wurtzite AlN alloyed with Mg and Zr at 8.33% and 8.33% of the cation sites, respectively, stress-free, single Al40Mg4Zr4N48 special quasirandom structure, lowest-barrier path found without constraints for polarization reversal in 48 formula units / LDA (remark: not checked against measurements) / ferroelectric switching barrier 81.8 meV per formula unit
2×2 Al-adatom reconstruction of clean AlN(0001), neutral Ga atom on Al's site, computational cell spanning 1.00 nm^2 / HSE06-D3(BJ)//r2SCAN+rVV10 (remark: its k-points omit Γ, so the gap may be too wide) / calculated gap of the thin slab with its surface states (with Ga in the top atomic layer (a threefold site)) 1.57 eV / highest occupied level of the slab (with Ga in the top atomic layer (a threefold site), relative to vacuum) -4.64 eV / lowest unoccupied level of the slab (with Ga in the top atomic layer (a threefold site), relative to vacuum) -3.07 eV / calculated gap of the thin slab with its surface states (with Ga in the third atomic layer) 1.85 eV / highest occupied level of the slab (with Ga in the third atomic layer, relative to vacuum) -4.65 eV / lowest unoccupied level of the slab (with Ga in the third atomic layer, relative to vacuum) -2.80 eV